Calculated properties

Within DFT-HSE06, Nb3YO6 in R32, no. 155 is found to have a computed Eg of 2.08 eV.
Within DFT-r2SCAN, Ta4CN in P-3m1, no. 164 is found to have a net spin moment of 0.00 Bohr magnetons per atom.